BeGeN2 (space group Pna21) was studied in HSE06, where its electron Fermi-surface complexity factor calculated with the HSE06 hybrid functional equals 1, its HSE06 electron effective mass along the lightest direction equals 0.33 m0, its HSE06 electron effective mass along the heaviest direction equals 0.42 m0, its minimum vertical separation between the two lowest conduction bands near the CBM (HSE06) equals 1.31 eV, its assured electron complexity factor (HSE06) equals 1 and its assured electron density-of-states effective mass (HSE06) equals 0.37 m0.